Calculated properties

HSE06 gives VAc3N5 (I4/mcm) a calculated band gap of 0.00 eV. r²SCAN gives CuNa2P2O7 (P2_1/c) a calculated band gap of 1.84 eV.